DFT results

| compound | system | theory | remark | oxygen-17 quadrupolar coupling C_Q [MHz] | asymmetry η$_{Q}$ of the quadrupole coupling tensor |
|---|---|---|---|---|---|
| a-InGaZnO$_{4}$ | O atom (bonded to 1 In and 2 Ga; 3.21 Å from the defect) at interstitial H (charge -1; as a hydroxyl; nearest metals Zn at 2.2 Å, Zn at 2.4 Å, In at 2.8 Å, Ga at 2.9 Å and Zn at 3.1 Å) | r2SCAN | such values missed their lab check; a learned potential made the glass; metals trap two of the electrons, and in HSE06 such forms are almost never as stable as charge +1; includes a lasting rearrangement of the glass | 6.14 | 0.27 |